Simulation summary

Q: What does GGA-PBEsol give for a (112̄0)-oriented surface of wurtzite MgO (film thickness 16.5 Å)?
A: The γ_surf is 1.47 J/m².
As measured, MgO (Fm-3m) has a mean surface energy of 1 J/m² (298 K, in vacuum or inert gas).

Q: What does PET-MAD-S 1.6 (machine-learned potential) give for the (100) surface of CuZnAl4 (I422) (6.2 Å film)?
A: The γ_surf is 1.12 J/m².

Task: estimate the r²SCAN result for a (100)-oriented surface of B₂Te₅ (I4/m, tetragonal) (film thickness 3.8 Å) (remark: doubtful: the cell's symmetry or starting geometry may have kept it from a lower structure).
Answer: γ_surf 0.35 J/m²

Task: estimate the SevenNet-l3i5 (machine-learned potential) result for a (110)-oriented surface of MoSi2-type Cr₂Al (film thickness 10.3 Å).
Answer: γ_surf 2.83 J/m²

Q: What does LDA give for a (112̄0)-oriented surface of In₂AlSb₂As (P3m1, trigonal) (film thickness 8.9 Å) (remark: doubtful: it includes the strain energy of another functional's geometry)?
A: The γ_surf is 0.57 J/m².

Task: estimate the SevenNet-l3i5+D3(BJ) (machine-learned potential) result for a (010)-oriented surface of Bi₃SbSeTe₅ (Cm, monoclinic) (film thickness 6.5 Å) (remark: doubtful: the cell's symmetry or starting geometry may have kept it from a lower structure).
Answer: γ_surf 0.48 J/m²

Task: estimate the EAM (force field) result for a (110)-oriented surface of FeCo₂Ni₃ (P4mm, tetragonal) (film thickness 5.2 Å).
Answer: γ_surf 1.89 J/m²

Task: estimate the rigid-ion Morse (force field) result for the (001) surface of MgSiO3 (C2/m) (16.7 Å film).
Answer: γ_surf 1.59 J/m²

Q: What does GGA-PBEsol give for a (100)-oriented surface of TiTaGe₂Si₂ (C2, monoclinic) (film thickness 6.4 Å)?
A: The γ_surf is 1.96 J/m².

Q: What does PET-MAD-S 1.6 (machine-learned potential) give for a (110)-oriented surface of ordered Hf₀.₂Zr₀.₄Ti₀.₄N (I4/mmm, tetragonal) (film thickness 8.9 Å)?
A: The γ_surf is 1.32 J/m².

Q: What does rigid-ion Morse (force field) give for a (001)-oriented surface of theta-Al₂O₃ (film thickness 16.5 Å)?
A: The γ_surf is 2.47 J/m².
When Al2O3 (phase not stated) is measured, the mean surface energy is 0.905 J/m² (face).

Q: What does r²SCAN give for the (110) surface of ThGe2 (I41/amd) (4.3 Å film)?
A: The γ_surf is 0.98 J/m².